Compound & Space group & System & Functional & Computed direct band gap [eV] \\
\hline
rhombohedral AgYS$_2$ & R3m & - & r²SCAN & 2.731 \\
tetragonal Pb$_4$Zr$_3$O$_{10}$ & I4/mmm & constrained to the Ba$_4$Zr$_3$O$_{10}$ lattice & SCAN+rVV10 & 2.358 \\